{"formula": "amorphous In-Ga-Zn-O (In:Ga:Zn = 4:1:1)", "case": "O vacancy with one H 4.0 Å away (charge 0; as H on metal; the missing O was bonded to 3 In and 1 Ga; the metals nearest to the vacant site are In at 1.8 Å, In at 1.9 Å, In at 2.5 Å, In at 3.3 Å and In at 3.4 Å)", "xc": "HSE06 on r²SCAN geometries", "remark": "not checked against measurements; a learned potential made the glass; it may ionize in a larger cell; this form is never the stable one in HSE06", "standard deviation of the full EPR spectrum due to In, Ga and H hyperfine splittings [mT]": 258.3, "standard deviation of the complete electron paramagnetic resonance line shape from hyperfine coupling to all indium, gallium and hydrogen nuclei but the single largest contributor [mT]": 176.1, "participation ratio P of the spin distribution (~170-atom cell, whole cell = 1)": 0.049}
{"formula": "amorphous In-Ga-Zn oxide (In:Ga:Zn = 3:2:1)", "case": "O atom (bonded to 1 In and 2 Ga; 2.93 Å from the defect) at an O vacancy (charge 0; the missing O was bonded to 1 In and 2 Ga; nearest metals Ga at 1.5 Å, Ga at 1.7 Å, In at 2.7 Å, Ga at 3.3 Å and Zn at 3.6 Å)", "xc": "DFT (r2SCAN)", "remark": "such values missed their lab check; a learned potential made the glass", "¹⁷O quadrupolar coupling constant C_Q [MHz]": 6.00, "quadrupolar asymmetry parameter ηQ": 0.35}
{"formula": "deposition reaction MoF6 + 2 SiCl4 + 7 H2 → MoSi2 + 8 HCl + 6 HF (solid MoSi2, all other species gaseous)", "xc": "r²SCAN+rVV10//rev-vdW-DF2", "remark": "this method missed its lab check, putting depositions too far uphill", "reaction energy without zero-point or thermal corrections [eV]": 6.35, "Gibbs free energy of reaction at 200 °C and 1 bar partial pressure of each gas [eV]": 3.60, "Gibbs free energy of reaction at 300 °C and 1 bar partial pressure of each gas [eV]": 2.96, "Gibbs free energy of reaction at 400 °C and 1 bar partial pressure of each gas [eV]": 2.31}
{"formula": "HI* → H* + I* on PF3-precovered Rh(111) (3.0 PF3/nm²)", "case": "supercell area of 1.01 nm²", "xc": "rev-vdW-DF2", "remark": "this method missed its lab check on clean surfaces' barriers; the saddle is mainly another motion than the bond's breaking", "ETS − EIS, with the adsorbed reactant as initial state [eV]": 0.06, "activation barrier for the back reaction starting from separately adsorbed products [eV]": 1.92}
{"formula": "Ga2O3 with an amorphous structure", "case": "O atom (neighbours Ga at 1.85 Å (which has 4 O), Ga at 1.94 Å (5 O), Ga at 2.05 Å (5 O); 2.5 Å from the defect) at an O vacancy (charge +2; the missing O was bonded to 3 Ga; nearest metals Ga at 2.2 Å, Ga at 2.5 Å, Ga at 2.5 Å, Ga at 3.0 Å and Ga at 3.6 Å)", "xc": "HSE06 on r²SCAN geometries", "remark": "such values missed their lab check; a learned potential made the glass", "¹⁷O quadrupolar coupling constant C_Q [MHz]": -5.74, "quadrupolar asymmetry parameter ηQ": 0.87}
{"formula": "amorphous In-Ga oxide (In:Ga = 1:1)", "case": "O atom (bonded to 2 In and 1 Ga; 3.45 Å from the defect) at an O vacancy (charge +2; the missing O was bonded to 1 In and 2 Ga; nearest metals Ga at 2.2 Å, Ga at 2.3 Å, In at 2.5 Å, Ga at 2.8 Å and Ga at 3.6 Å)", "xc": "DFT (r2SCAN)", "remark": "such values missed their lab check; a learned potential made the glass", "¹⁷O quadrupolar coupling constant C_Q [MHz]": 4.59, "quadrupolar asymmetry parameter ηQ": 0.51}
{"formula": "hydroxylated α-cristobalite SiO2(101) (single silanols, 4.9 OH/nm²)", "case": "band of the Si-O stretch of OH bonded to Si (the higher in wavenumber of 2 such; one mode per cell) at the reacting site after the step O-Ru(C5H5)(CO)2* + H2O → O-Ru(OH)(CO)2* + CpH (earlier: RuCpEt(CO)2 binds at O-H and loses Et as C2H6), 1.6 nm² surface cell", "xc": "rev-vdW-DF2", "remark": "such values missed their lab check in r2SCAN+rVV10; the product may have lower forms", "band position (harmonic approximation) [1/cm]": 943}
{"formula": "initially bare Co(0001), after adsorbing 9.5 Cl per nm²", "case": "reaction Cl(g) → Cl(surface), 0.63 nm² cell", "xc": "rev-vdW-DF2//r²SCAN+rVV10", "remark": "r2SCAN+rVV10 missed its lab check", "mean energy of reaction for building up this coverage from zero [eV]": -3.36}
{"formula": "Ni2Si (dinickel silicide)", "sg": "Pnma", "case": "V_Ni–S complex, lowest in energy of the symmetry-distinct Ni sites, S–Ni coordination number 8, one Si atom shifted from Si site to Ni site", "xc": "r²SCAN+rVV10 on rescaled r²SCAN geometries", "remark": "not checked against measurements; the small cell strains the interstitial, raising its energy; includes the vacancy's move to another kind of site", "binding energy of interstitial sulfur to the vacancy excluding ZPE (positive for attraction) [eV]": 2.52, "Eb(S–vacancy) for interstitial S (positive = bound, incl. r²SCAN ZPE) [eV]": 2.53}
{"formula": "Ga vacancy near the interface between Al2SiO5 and GaN(0001)", "case": "1.5 Å into GaN from interface 2, N-face GaN (000-1) / Al2SiO5, 4-fold N coordination", "xc": "hybrid DFT (HSE06)", "remark": "one site in one model; the defect moves or rebonds away from this site; includes a wider rearrangement of the stack; not converged with the cell's size; this method missed its lab check", "thermodynamic transition level ε(+3/+2) relative to the valence band maximum of amorphous Al2SiO5 [eV]": 2.32, "(+3/+2) charge transition level below the CBM of amorphous Al2SiO5 [eV]": 3.40}
{"formula": "2H-MoTe2 (P63/mmc) with Ta on 2% of the Mo sites (2.6×10²⁰ cm⁻³)", "case": "bulk layered crystal, periodic array of neutral dopants, at the undoped r2SCAN+rVV10 lattice, no spin-orbit coupling", "xc": "TASK on r²SCAN+rVV10 geometries", "remark": "the same calculation in HSE06 missed its lab check", "calculated carrier-induced bandgap shift at matched hole density (undoped host, uniform neutralising background) [eV]": 0.002}
{"formula": "elementary step CH2NCCH* → CHCN* + CH2* over Al/Cu-terminated η2-CuAl(001) with lattice axes ordered b < c < a", "xc": "harmonic transition-state theory on rev-vdW-DF2", "remark": "this method missed its lab check on barriers", "log10 k_fwd (s⁻¹) at 200 °C": 0.9, "log10 k_fwd (s⁻¹) at 300 °C": 3.3, "log10 k_fwd (s⁻¹) at 400 °C": 5.0, "lg(k_rev/s⁻¹) at 300 °C, site-normalised, unit coverages": -1.8, "reactive sticking coefficient at 300 °C (log10)": 0.0}
{"formula": "pristine Al(111)", "case": "ordered monolayer of the phosphonic acid C12H27O3P (R-PO(OH)2 → RPO3* + H2, R = dodecyl)", "xc": "r²SCAN+rVV10 on rev-vdW-DF2 geometries", "remark": "not checked against measurements; a thicker slab binds a little more weakly; a small difference, which magnifies errors; at one density or more, the molecules pull a cation off the surface, and may etch it", "differential reaction energy per molecule from 4.15 to 4.84 molecules/nm² (negative = favorable) [eV]": -9.3}
{"formula": "HfZrO4", "sg": "Pc", "case": "F on O's site next to La on Hf's site, polar orthorhombic phase, Hf and Zr in alternate (001) planes, charge -1, spin 1/2, on the O site with 1 Hf and 2 Zr at a mean 2.11 Å, about C1 symmetry, nucleus: F with 2 Zr at 2.16 to 2.19 Å and 1 La at 2.44 Å, part of the defect, 2.16 Å from the atom with the most spin", "xc": "hybrid DFT (HSE06)", "remark": "in a test radical the isotropic part was over 25% off the all-electron value", "isotropic ¹⁹F hyperfine coupling constant [MHz]": -2.64, "axial component b of the fluorine-19 hyperfine interaction (A∥ = a_iso + 2b) [MHz]": 6.92}
{"formula": "In2O3(111) (bixbyite, clean surface)", "case": "F atom (in ClF; bonded to Cl) of reacted ClF3 (split into ClF2 (on In and O) and F (on In)), adsorbate coverage of 0.56 per nm²", "xc": "r²SCAN on r²SCAN+rVV10 geometries", "remark": "other products may be lower", "ground-state Bader charge of F [e]": -0.44}
{"formula": "wurtzite gallium nitride", "sg": "P6_3mc", "case": "As_N–N_i pair, spin magnetic moments of 0 and 1 μB in charge states +3 and +2, respectively", "xc": "HISS", "remark": "it has rearranged away from the named sites; one charge is never the lowest (negative U); this method missed its lab check", "ε(3+/2+) − Ev [eV]": 1.94, "Ec − ε(3+/2+) [eV]": 2.12}